compound & symmetry & system & functional & remark & result \\
\hline
amorphous SiO2 with 4.1 OH groups/nm² & - & Cl atom (in Cl2Ta; bonded to Ta) of the adsorbed product of the step O-H* + (O)2TaCl3* → (O)3TaCl2* + HCl (earlier: TaCl5 binds at O-H and loses Cl as HCl, then the grafted group loses Cl as HCl to another O-H), coverage 0.69 per nm² & r2SCAN+rVV10 & one small patch, and a learned potential made the glass; the surface is metastable, as it has a lower form; the product may have lower forms & Cl–Ta bond length 2.26 Å; height above the topmost non-hydrogen atom of the adsorbate-free surface 2.4 Å \\
NNb & P-6m2, #187 & aluminum diffusing by the vacancy mechanism, on N's site, paired with a vacancy of N & RPBE on r2SCAN geometries & not checked against measurements & solute–vacancy binding energy (positive = attractive) 0.48 eV \\
amorphous 2:3:1 indium-gallium-zinc oxide & - & In atom (bonded to 5 O at 2.01 to 2.32 Å), defect-free, quenched sample 1 & HSE06 on r2SCAN geometries & such values missed their lab check, which had only other elements; a learned potential made the glass & quadrupole coupling constant C_Q of ¹¹⁵In -237 MHz \\
*MoO2F2 → *MoO2F + *F over Mo(110) & - & - & optB88-vdW//rev-vdW-DF2 & this method puts whole depositions too far uphill & reaction energy relative to isolated adsorbed species, without coadsorbate interactions -0.27 eV \\
D022 VNi3 & I4/mmm & - & RPBE + Boltzmann transport & the same calculation in r2SCAN missed its lab check & phonon-limited electrical resistivity along a at 673 K 39.8 μΩ cm; ρ_ph along the c axis at 673 K 40.2 μΩ cm; phonon-limited electrical resistivity at 673 K, averaged over directions 39.9 μΩ cm \\
amorphous In-Ga-Zn oxide (In:Ga:Zn = 4:1:1) & - & In atom (bonded to 6 O; to 5 O without the defect; 3.50 Å from the defect) at an O vacancy holding one H (charge +1; as H on metal; the missing O was bonded to 4 In; nearest metals In at 2.0 Å, In at 2.1 Å, In at 2.2 Å, In at 2.8 Å and In at 3.7 Å) & r²SCAN & not checked against measurements; a learned potential made the glass; without the cell's charged background, about 0.2 eV higher per unit of positive charge; with the core hole its sign may differ & In 1s BE shift (initial state only) vs. mean In BE of the defect-free film 0.11 eV; In 1s binding energy shift without final-state effects, relative to the same atom in the absence of the defect 0.39 eV \\
YAu2 & I4/mmm & (101) top surface, current in that plane and perpendicular to [010], single crystal with fully diffuse surfaces & r2SCAN + a Boltzmann size-effect model & not checked against measurements; its bulk resistivity comes from a calculation that missed its lab check & resistivity of a 5 nm wide square wire at 295 K 34.3 μΩ cm; resistivity of a 10 nm wide square wire at 295 K 21.9 μΩ cm; resistivity of a 20 nm wide square wire at 295 K 15.6 μΩ cm \\
an isolated pair of neutral Se and Br atoms & - & lowest electronic state found, head-on collision, by centre-of-mass energy & scalar-relativistic PBE0 & not checked against measurements & minimum approach distance at an energy of 1 eV 1.804 Å; minimum approach distance at an energy of 3 eV 1.726 Å; minimum approach distance at an energy of 10 eV 1.570 Å; minimum approach distance at an energy of 30 eV 1.363 Å; minimum approach distance at an energy of 100 eV 1.087 Å; minimum approach distance at an energy of 300 eV 0.834 Å \\
gas-phase dissociative ionization e⁻ + triaz → (CH3)2CHNN + NiPr⁺ (rearranged) + 2 e⁻ & - & parent molecule: the neutral radical of the 1,3-diisopropyltriazenido ligand & PBE0-D3(BJ)//ωB97X-D3(BJ) & not checked against measurements & thermodynamic threshold energy at 0 K 8.19 eV \\
Lu2Pd2Pb & P4/mbm & r2SCAN structure & r2SCAN + SOC + Boltzmann transport with a constant mean free path & the same calculation in r2SCAN missed its lab check & ordinary low-field Hall coefficient R_H for B ∥ a at 295 K (negative for electrons) 1.37 ×10⁻¹⁰ m³/C; ordinary weak-field Hall coefficient at 295 K with the field along the c axis (negative for electron-like carriers) 0.898 ×10⁻¹⁰ m³/C; low-field ordinary Hall constant at 295 K, averaged over field directions (positive if hole-like) 1.22 ×10⁻¹⁰ m³/C \\
H⁻ formation from gaseous CH2FCF3 by electron-induced ion-pair dissociation, leaving CF3CHF⁺ & - & parent molecule: 1,1,1,2-tetrafluoroethane & r2SCAN-D4//ωB97X-D3(BJ) & not checked against measurements & thermodynamic threshold energy at 0 K 13.13 eV \\
rutile TiO2 & - & (001) film strained 25% of the way to the lattice of IrO2, space group P42/mnm & GGA-PBEsol & not checked against measurements & strain energy referenced to the fully relaxed, stress-free cell 2.9 meV per formula unit; mean of the two in-plane principal stresses (tension taken as positive) -2.4 GPa; externally imposed biaxial lattice strain (tension taken as positive) -0.66 % \\
reaction TiCl2(NH2)(g) → TiCl2(g) + NH2(g) & - & - & r2SCAN-D4//ωB97X-D3(BJ) & not checked against measurements & bond cleavage energy at 0 K 3.92 eV \\
appearance of H⁺ from gaseous GeHCl under electron impact (co-products: GeCl + 2 e⁻) & - & - & ωB97M-V//ωB97X-D3(BJ) & not checked against measurements & thermodynamic threshold energy at 0 K 16.22 eV \\
4H-CSi & - & complex formed by oxygen substituting for carbon and nitrogen substituting for carbon, in its lowest form at each charge & DD-r2SCAN & not checked against measurements & lowest principal value of the defect elastic dipole, q = -1, Fermi energy at the valence-band maximum (expansion positive) -3.2 eV; elastic dipole tensor, middle principal component, q = -1, E_F at VBM, positive if the defect expands the lattice 7.1 eV; highest principal component of the elastic dipole tensor, P_max (charge state -1, Fermi level at the valence band maximum, positive for expansion of the host) 17.9 eV \\
otherwise H-passivated Si(111) surface & - & reaction CH3* + H* → CH4(g) (recombinative desorption) at two neighbouring top atoms (Si-CH3 and Si-H), 1.15 nm² cell & HSE06-D3(BJ)//r2SCAN+rVV10 & its k-points omit Γ, so the gap may be too wide & computed pre-reaction bandgap of the thin slab with surface states included 1.68 eV; highest occupied level of the slab relative to the vacuum level before the reaction -5.10 eV; slab LUMO energy relative to vacuum before the reaction step -3.42 eV; computed thin-slab band gap with surface states for the activated complex 1.66 eV \\